[rev-vdW-DF2] bond-breaking step MoO₂I₂* → MoOI₂* + O* on oxygen-precovered molybdenum (321), 10.8 O nm⁻², cell cross-section 1.11 nm^2 (remark: this method missed its lab check on clean surfaces' barriers; the barrier may be far too high, as the path may not begin at the reactant's lowest pose; the saddle has no imaginary mode on a rigid slab; the layer rearranges into a higher form than its reference, and a lower one may exist): transition-state energy relative to the gas-phase reactant = -2.43 eV, ΔEa,app (covered − clean), with gas-phase reference states = 4.44 eV